{"compound": "Y-Ru-Ni compound Y4Ru3Ni", "space_group": "I4/mmm, #139", "system": "(100) face, 9.5 Å thick layer", "method": "HSE06", "remark": "doubtful: it includes the strain energy of another functional's geometry", "surface energy σ [J/m²]": 1.62}
{"compound": "Hf-Ag compound HfAg3", "space_group": "P4/nmm, #129", "system": "(100) face, 9.6 Å thick layer", "method": "optB88-vdW", "remark": "doubtful: it includes the strain energy of another functional's geometry", "surface energy σ [J/m²]": 1.56}
{"compound": "Ba-Ir-Ga-Sn compound BaIr2GaSn", "space_group": "P4/nmm, #129", "system": "(100) face, 4.4 Å thick layer", "method": "WC", "remark": "doubtful: it includes the strain energy of another functional's geometry", "surface energy σ [J/m²]": 0.93}
{"compound": "B2C2Sr", "space_group": "I4/mcm, #140", "system": "(100) face, 10.8 Å thick layer", "method": "HISS", "remark": "doubtful: it includes the strain energy of another functional's geometry", "surface energy σ [J/m²]": 2.05}
{"compound": "Y2Pd2Cu3", "space_group": "C2/m", "system": "(001) surface, 11.8 Å film", "method": "r²SCAN", "surface energy σ [J/m²]": 1.39}
{"compound": "NbMoSi", "space_group": "Pnma", "system": "(001) surface, 8.0 Å film", "method": "r²SCAN", "surface energy σ [J/m²]": 2.53}
{"compound": "Sc5SiS4", "space_group": "I4/m", "system": "(110) surface, 11.6 Å film", "method": "PBEsol", "surface energy σ [J/m²]": 0.98}
{"compound": "cubic CZr2", "system": "(001) face, 4.7 Å thick layer", "method": "r²SCAN", "surface energy σ [J/m²]": 1.77}
{"compound": "Cd3STe3Zn", "space_group": "R3m, #160", "system": "(11-20) face, 4.4 Å thick layer", "method": "LDA", "remark": "doubtful: it includes the strain energy of another functional's geometry", "surface energy σ [J/m²]": 0.34}
{"compound": "V-Co-Ga compound VCo3Ga2", "space_group": "P4/mmm, #123", "system": "(110) face, 7.6 Å thick layer", "method": "HSE12s", "remark": "doubtful: it includes the strain energy of another functional's geometry", "surface energy σ [J/m²]": 2.18}
{"compound": "Heusler NiRh2Sn", "system": "(110) face, 6.5 Å thick layer", "method": "HSE06", "remark": "doubtful: it includes the strain energy of another functional's geometry", "surface energy σ [J/m²]": 1.09}
{"compound": "Mg-Ga-Al compound Mg2Ga2Al3", "space_group": "C2/m, #12", "system": "(100) face, 4.7 Å thick layer", "method": "PBEsol", "surface energy σ [J/m²]": 0.88}
{"compound": "Ag2GeS4Si", "space_group": "Pmn21, #31", "system": "(110) face, 10.3 Å thick layer", "method": "PET-OMAD-S (machine-learned potential)", "surface energy σ [J/m²]": 0.17}
{"compound": "Rh-Sn compound Rh3Sn", "space_group": "P63/mmc, #194", "system": "(10-10) face, 9.6 Å thick layer", "method": "r²SCAN+SOC", "surface energy σ [J/m²]": 1.43}
{"compound": "Lu-Pb compound LuPb2", "space_group": "I4/mmm, #139", "system": "(101) face, 3.6 Å thick layer", "method": "r²SCAN", "surface energy σ [J/m²]": 0.61}
{"compound": "CaAg2S2", "space_group": "P-3m1", "system": "(11-20) surface, 10.3 Å film", "method": "LDA", "surface energy σ [J/m²]": 0.84}